We ran optB88-vdW//rev-vdW-DF2 on the decomposition of surface-bound MoF5 to surface-bound MoF4 and F on Si-terminated Mo3Si(110) bearing an F precoverage of 14.8 per nm² (1.35 nm² cell) (remark: the same calculation in rev-vdW-DF2 missed its lab check on clean surfaces' barriers; the layer has a lower arrangement that the search missed; the surface itself rearranges; the layer rearranges into a higher form than its reference, and a lower one may exist; may include a further rebuilding of the surface; only an estimate, as no saddle converged; it binds differently on the clean surface) and found that its change in apparent activation energy relative to the clean surface, both measured from the gas phase is 3.44 eV.